DFT results

r2SCAN + T-matrix and Boltzmann transport run on beta-carborundum, W_{Si}, q = +1, 1 unpaired spin, without phonon-carrier scattering (remark: this method missed its lab check on dopants that give free carriers; the defect's scattering is probably a little low; leaves out scattering by the defect's spin or reorientation; rough, as it's largely extrapolated to long waves; the force constants are rough) finished: phonon thermal conductivity at 300 K and a defect density of 1 × 10²¹ cm⁻³ = 41.9 W m⁻¹ K⁻¹